Simulation summary

We ran HSE on B2 Bi1 F3 O3 in P1 and found that its volume is 12 Å³/atom.